Simulation summary

When the reaction H2O(g) → OH* + H* (dissociative adsorption; OH goes to the In atom and H to the P atom) at two bonded surface atoms (bare In and bare P) on clean InP(111)A-2×2 (1.80 nm² cell) is calculated with r2SCAN+rVV10, the net Bader charge of the reacting In atom at the saddle point is 1.10 e, the net Bader charge of the reacting P atom at the saddle point is -0.69 e, the net Bader charge of the reacting O atom at the saddle point is -1.17 e and the net Bader charge of the reacting H atom at the saddle point is 0.14 e.